First-principles data

When a Sb dopant on a Ga site in GaN (charge +1, spin 1/2, about C3v symmetry, nucleus: Ga with 4 N at 1.94 to 1.98 Å, 7.34 Å from the atom with the most spin) is calculated with r2SCAN on HSE06 geometries, the e²qQ/h for ⁶⁹Ga is 8.71 MHz and the Voronoi atomic spin population ρ is 0.001 electrons.
We ran hybrid DFT (HSE06) on interstitial Ga in InGaZnO4 in P2/m (Ga and Zn ordered in rows, charge +2, spin 1/2, about Cs symmetry, nucleus: Ga with 5 O at 1.86 to 2.03 Å, 4.85 Å from the atom with the most spin) (remark: this charge is never the stable one) and found that its e²qQ/h for ⁶⁹Ga is -20.1 MHz, its EFG asymmetry parameter η is 0.45, its Voronoi atomic spin population ρ is 0.004 electrons, its spin-up minus spin-down s occupation in the atom's PAW sphere is 0.002 electrons, its p-orbital spin population in the atom's PAW sphere is 0.001 electrons and its d contribution to the site's PAW-sphere spin magnetisation is 0.001 electrons.
We ran DD-PBE0 on HSE06 geometries on a P dopant on an O site in β-Ga2O3 in C2/m, no. 12 (charge 0, spin 1/2, on the O site with 3 Ga at a mean 1.91 Å, about Cs symmetry, nucleus: Ga with 5 O at 1.95 to 2.18 Å and 1 P at 2.27 Å, 2.27 Å from the atom with the most spin, mean of 2 alike) (remark: this charge is never the stable one) and found that its e²qQ/h for ⁶⁹Ga is -31.4 MHz and its Voronoi atomic spin population ρ is 0.017 electrons.